Simulation summary

## GaAs (F-43m) at 6.25% Sn occupancy of the Ga site (1.4×10²¹ Sn atoms per cm³), periodic neutral impurities, r2SCAN lattice of the undoped host, spin-orbit coupling neglected
TASK on r2SCAN geometries results
remark: not checked against measurements
band-unfolding weight on the Fermi surface: 60 %
site-projected band weight on Sn (Fermi surface): 18 %
Fermi-surface band character from the original atom on the dopant site, before substitution: 3.9 %

## bulk GaAs (F-43m) in which 3.7% of the gallium sites are occupied by tin (impurity density 8.1×10²⁰ cm⁻³), periodic neutral impurities, r2SCAN lattice of the undoped host, spin-orbit coupling neglected
TASK on r2SCAN geometries results
remark: not checked against measurements
band-unfolding weight on the Fermi surface: 64 %
site-projected band weight on Sn (Fermi surface): 15 %
Fermi-surface band character from the original atom on the dopant site, before substitution: 2.3 %

## In2O3 (cubic, Ia-3) with 6.25% W occupancy of the In sublattice (1.9×10²¹ cm⁻³), ordered array of neutral impurities, 6 nearest-neighbor O, pure host's r2SCAN lattice, local symmetry 2, spin-orbit coupling neglected
TASK on r2SCAN geometries results
remark: not checked against measurements; another form is close in energy, and other methods may prefer it
band-unfolding weight on the Fermi surface: 75 %
site-projected band weight on W (Fermi surface): 14 %
Fermi-surface band character from the original atom on the dopant site, before substitution: 3.3 %

## 2H-WS2 (space group P63/mmc) with N replacing 1.56% of the S atoms (5.7×10²⁰ cm⁻³), layered crystal in bulk form, neutral dopant superlattice, r2SCAN+rVV10 cell parameters of the undoped host, SOC excluded
TASK on r2SCAN+rVV10 geometries results
remark: not checked against measurements
band-unfolding weight on the Fermi surface: 52 %
site-projected band weight on N (Fermi surface): 9.9 %
Fermi-surface band character from the original atom on the dopant site, before substitution: 0.5 %

## In-doped 4H-SiC (P6₃mc, 1.0×10²¹ cm⁻³, 2.08% of Si sites substituted), ordered neutral h-site dopants, 4 C neighbors, undoped-host lattice (r2SCAN), site sym. 3m, w/o SOC
r2SCAN results
remark: not checked against measurements; another form is close in energy, and other methods may prefer it
band-unfolding weight on the Fermi surface: 64 %
site-projected band weight on In (Fermi surface): 7.6 %
Fermi-surface band character from the original atom on the dopant site, before substitution: 0.5 %

## 3C-SiC (space group F-43m) doped with 3.0×10²¹ cm⁻³ Bi occupying 6.25% of the C sites, periodic neutral impurities, r2SCAN lattice of the undoped host, spin-orbit coupling neglected
LAK on r2SCAN geometries results
remark: not checked against measurements
band-unfolding weight on the Fermi surface: 58 %
site-projected band weight on Bi (Fermi surface): 10 %
Fermi-surface band character from the original atom on the dopant site, before substitution: 1.4 %

## 2H-MoS2 (P63/mmc) with 6.25% of the S atoms replaced by As (2.3×10²¹ cm⁻³), layered crystal in bulk form, neutral dopant superlattice, r2SCAN+rVV10 cell parameters of the undoped host, SOC excluded
LAK on r2SCAN+rVV10 geometries results
remark: not checked against measurements; the band is ill-defined at some k-points
band-unfolding weight on the Fermi surface: 59 %
site-projected band weight on As (Fermi surface): 9.7 %
Fermi-surface band character from the original atom on the dopant site, before substitution: 2.3 %

## P-4m2 Si3Ge doped with 1.5×10²¹ cm⁻³ In (4.17% of the Si sites), ordered alloy, periodic array of neutral dopants, site beside 2 Si and 2 Ge, at the undoped r2SCAN lattice, site symmetry mm2, no spin-orbit coupling
r2SCAN results
remark: not checked against measurements; another form is close in energy, and other methods may prefer it
band-unfolding weight on the Fermi surface: 64 %
site-projected band weight on In (Fermi surface): 12 %
Fermi-surface band character from the original atom on the dopant site, before substitution: 2.8 %

## P63mc ZnO containing 2.6×10²¹ cm⁻³ of I_O substitutional defects (6.25% of O sites), periodic neutral impurities, r2SCAN lattice of the undoped host, spin-orbit coupling neglected
HSE06 on r2SCAN geometries results
remark: not checked against measurements
band-unfolding weight on the Fermi surface: 70 %
site-projected band weight on I (Fermi surface): 1.9 %
Fermi-surface band character from the original atom on the dopant site, before substitution: 3.6 %

## bulk SiGe (F-43m) in which 3.7% of the silicon sites are occupied by indium (impurity density 8.7×10²⁰ cm⁻³), atomically ordered alloy, neutral dopants on a regular lattice, r2SCAN cell of the dopant-free crystal, SOC off
LAK on r2SCAN geometries results
remark: not checked against measurements
band-unfolding weight on the Fermi surface: 69 %
site-projected band weight on In (Fermi surface): 11 %
Fermi-surface band character from the original atom on the dopant site, before substitution: 1.5 %

## GaN (P63mc) with Sn on 6.25% of the Ga sites (2.7×10²¹ cm⁻³), periodic array of neutral dopants, at the undoped r2SCAN lattice, no spin-orbit coupling
TASK on r2SCAN geometries results
remark: not checked against measurements
band-unfolding weight on the Fermi surface: 66 %
site-projected band weight on Sn (Fermi surface): 16 %
Fermi-surface band character from the original atom on the dopant site, before substitution: 2.3 %

## Cd-doped GaN (P63mc, 2.08% of Ga sites substituted, 9.2×10²⁰ cm⁻³), periodic neutral impurities, r2SCAN lattice of the undoped host, spin-orbit coupling neglected
r2SCAN results
remark: not checked against measurements
band-unfolding weight on the Fermi surface: 63 %
site-projected band weight on Cd (Fermi surface): 6.2 %
Fermi-surface band character from the original atom on the dopant site, before substitution: 0.5 %

## InP (F-43m) at 6.25% Si occupancy of the P site (1.2×10²¹ Si atoms per cm³), without spin-orbit coupling, r2SCAN+rVV10 cell size and shape kept as before doping, periodically spaced neutral dopants
LAK on r2SCAN geometries results
remark: not checked against measurements
band-unfolding weight on the Fermi surface: 65 %
site-projected band weight on Si (Fermi surface): 12 %
Fermi-surface band character from the original atom on the dopant site, before substitution: 4.6 %

## 3C-SiC (F-43m) with B on 6.25% of the C sites (3.0×10²¹ cm⁻³), periodic array of neutral dopants, at the undoped r2SCAN lattice, no spin-orbit coupling
HSE06 on r2SCAN geometries results
remark: not checked against measurements
band-unfolding weight on the Fermi surface: 56 %
site-projected band weight on B (Fermi surface): 18 %
Fermi-surface band character from the original atom on the dopant site, before substitution: 4.5 %

## 2H-MoTe2 (P63/mmc) with Nb on 12.5% of the Mo sites (1.6×10²¹ cm⁻³), bulk layered crystal, periodic array of neutral dopants, at the undoped r2SCAN+rVV10 lattice, no spin-orbit coupling
HSE06 on r2SCAN+rVV10 geometries results
remark: not checked against measurements; the band is ill-defined at some k-points
band-unfolding weight on the Fermi surface: 73 %
site-projected band weight on Nb (Fermi surface): 10 %
Fermi-surface band character from the original atom on the dopant site, before substitution: 9.9 %

## InGaZnO4 (R3m) with W on 11.1% of the In sites (1.4×10²¹ cm⁻³), crystal with Ga and Zn in separate layers, periodic array of neutral dopants, at the undoped r2SCAN lattice, site symmetry m, no spin-orbit coupling
LAK on r2SCAN geometries results
remark: not checked against measurements; dopant states pin the Fermi level, so the carrier count is an estimate
spectral weight kept by the unfolded band (conduction band, at the level that 0.5 electrons per dopant would reach): 82 %
share of the band on W (conduction band, at the level that 0.5 electrons per dopant would reach): 12 %
share of the band on the replaced atom before doping (conduction band, at the level that 0.5 electrons per dopant would reach): 3.0 %